Relaxed structures from a DFT study of a free-standing (001) film of 2 cation layers cut from monoclinic (P21/c) HfO2; with 2 × (O replaced by 2 F) on each face per 26 Å² cell

They can include metastable forms, forms that only their symmetry keeps from distorting, and reference structures, such as a clean host or a free molecule. Many lattices were held, and may come from another functional. Learned potentials proposed many of the starting structures, and made any amorphous part.

A film (8 F, 4 Hf and 4 O atoms), relaxed in r2SCAN+rVV10:
16
Lattice="5.0868 0 0 0 5.1829 0 0 0 20.7" pbc="T T F"
F 2.253 0.455 6.993
F 4.541 1.344 7.948
F 4.074 3.843 7.898
Hf 2.953 0.244 8.734
F 1.141 4.487 9.054
Hf 0.02 2.748 9.337
O 1.857 1.898 9.389
O 3.54 3.926 10.306
O 4.088 1.236 10.394
O 0.685 3.263 11.311
Hf 2.521 2.413 11.363
F 1.399 0.675 11.647
Hf 4.675 4.917 11.966
F 3.553 1.318 12.803
F 3.086 3.817 12.753
F 0.289 4.703 13.707
